Computed values

crystal, system, functional, remark, result
bare TiN(111) with Ti as the outermost layer, "etch step ClF3(g) → Cl (on 3 Ti) + 3 F (each on 3 Ti) (ClF3 breaking its Cl-F bond), 0.93 nm² slab cell", r2SCAN+rVV10, not checked against measurements; no saddle was found; r2SCAN+rVV10's magnetism here may be an artefact, activation energy referenced to the starting configuration of the path 0.00 eV
clean AlN(000-1)-2×2 with Al adatoms, "reaction NH2N(CH3)2(g) → NH2* + N(CH3)2* (dissociative adsorption; NH2 goes to the N rest atom and N(CH3)2 to the Al adatom) at an adatom and the nearest rest atom (bare Al and bare N), 1.00 nm² cell", HSE06-D3(BJ)//r2SCAN+rVV10, r2SCAN+rVV10 missed its lab check on barriers, "surface reaction barrier from the adsorbed reactant, E_act 1.84 eV; energy of the transition state above the separated reactants -0.71 eV"
"hydroxylated α-cristobalite SiO₂(101) (single silanols, 4.9 OH/nm²)", "reaction O-Ta(NMe2)4* + N2H4 → O-Ta(NMe2)3(NHNH2)* + HNMe2 (co-reactant's ligand exchange; following O-H* + Ta(NMe2)5 → O-Ta(NMe2)4* + HNMe2; the grafted Ta is bonded to one O of the surface), A_cell = 1.63 nm²", r2SCAN+rVV10, this method missed its lab check on barriers; a barrierless path may exist; a higher saddle may lie on the way; the saddle covers only a later part of the step, "ETS − EIS (activation barrier from the start of the path) 0.01 eV; ΔETS (vs. separated reactants) -1.23 eV; overall activation energy (maximum energy increase from any state to any later state, including desorption) 1.09 eV"
amorphous silicon oxycarbide with 9% C and no H (modelled as Si42C10O64), "reaction Si-C + CH3OH → Si-OCH3 + H-C of one molecule with one Si-C bond, mean over 3 typical bonds", rev-vdW-DF2 on r2SCAN+rVV10 geometries, "barely checked against measurements; the glass is a bond-switching model; probably about 0.2 eV too low, to judge by coupled cluster on molecules; at some sites it includes the molecule's move from another atom, where it may react more easily", E_act with respect to the molecule's most favorable state next to the bond 3.44 eV